gas-phase dissociation SiCl2(PMe3) → SiCl2 + PMe3
functional: PBE0-D3(BJ)//ωB97X-D3(BJ)
remark: not checked against measurements
bond cleavage energy at 0 K: 1.29 eV

Rh(CO)2 + NO dissociation channel of the isolated Rh(CO)2(NO) molecule
functional: r2SCAN-D4//ωB97X-D3(BJ)
remark: not checked against measurements
bond cleavage energy at 0 K: 2.32 eV

gas-phase dissociation SiMe2Br2 → SiMeBr2 + CH3
functional: PBE0-D3(BJ)//ωB97X-D3(BJ)
remark: not checked against measurements
bond cleavage energy at 0 K: 3.75 eV

gas-phase dissociation TiCl(NMe2)2 → TiCl(NMe2) + NMe2
functional: B2GP-PLYP-D3(BJ)//ωB97X-D3(BJ)
remark: not checked against measurements
bond cleavage energy at 0 K: 3.63 eV

gas-phase bond fission of InCl2(AsH3) yielding InCl(AsH3) + Cl
functional: r2SCAN-D4//ωB97X-D3(BJ)
remark: not checked against measurements
bond cleavage energy at 0 K: 2.26 eV

gas-phase dissociation Ge(OH)(OtBu) → Ge(OtBu) + OH
functional: PBE0-D3(BJ)//ωB97X-D3(BJ)
remark: not checked against measurements
bond cleavage energy at 0 K: 4.37 eV

gas-phase bond fission of RhCl2(OH) yielding RhCl(OH) + Cl
functional: B2GP-PLYP-D3(BJ)//ωB97X-D3(BJ)
remark: not checked against measurements; a ground state's spin is unsure
bond cleavage energy at 0 K: 2.45 eV

gas-phase bond fission of GaH(NH2) yielding Ga(NH2) + H
functional: CCSD(T)//ωB97X-D3(BJ)
remark: not checked against measurements
bond cleavage energy at 0 K: 1.28 eV